Computed values

Q: What does r2SCAN+rVV10 give for a free-standing (-111) slab of monoclinic (P21/c) Hf0.5Zr0.5O2 with 5 cation layers (ordering: alternating Hf/Zr planes, biaxial strain: -3%, adsorbates: none) (remark: this method missed its lab check)?
A: The percentage change from bulk in the separation of cation layers 1 and 2 (labelled from the surface whose vacuum level is higher) is 0.2 %, the percentage change from bulk in the separation of cation layers 2 and 3 (labelled from the surface whose vacuum level is higher) is 0.0 %, the percentage change from bulk in the separation of cation layers 3 and 4 (labelled from the surface whose vacuum level is higher) is 0.0 % and the percentage change from bulk in the separation of cation layers 4 and 5 (labelled from the surface whose vacuum level is higher) is 0.3 %.

Task: estimate the r2SCAN+rVV10 result for an isolated slab with 7 metal-atom layers built from bulk antipolar Pbca ZrO2 in the (100) orientation (indices in the a, b, c = 10.1, 5.3, 5.1 Å setting, adsorbate-free) (remark: this method missed its lab check).
Answer: percentage change from bulk in the separation of cation layers 1 and 2 (labelled from the surface whose vacuum level is higher) -3.3 %, percentage change from bulk in the separation of cation layers 2 and 3 (labelled from the surface whose vacuum level is higher) 9.8 %, percentage change from bulk in the separation of cation layers 3 and 4 (labelled from the surface whose vacuum level is higher) -0.4 %, percentage change from bulk in the separation of cation layers 4 and 5 (labelled from the surface whose vacuum level is higher) 0.2 %, percentage change from bulk in the separation of cation layers 5 and 6 (labelled from the surface whose vacuum level is higher) 0.2 % and percentage change from bulk in the separation of cation layers 6 and 7 (labelled from the surface whose vacuum level is higher) -2.2 %

Q: What does r2SCAN+rVV10 give for an isolated slab with 6 metal-atom layers built from bulk antipolar Pbca HfO2 in the (100) orientation (hkl for a 10.0 × 5.2 × 5.0 Å cell, ε_biax = -1.5%, bare) (remark: this method missed its lab check)?
A: The percentage change from bulk in the separation of cation layers 1 and 2 (labelled from the surface whose vacuum level is higher) is 11.5 %, the percentage change from bulk in the separation of cation layers 2 and 3 (labelled from the surface whose vacuum level is higher) is -0.2 %, the percentage change from bulk in the separation of cation layers 3 and 4 (labelled from the surface whose vacuum level is higher) is 0.1 %, the percentage change from bulk in the separation of cation layers 4 and 5 (labelled from the surface whose vacuum level is higher) is 0.2 % and the percentage change from bulk in the separation of cation layers 5 and 6 (labelled from the surface whose vacuum level is higher) is -1.8 %.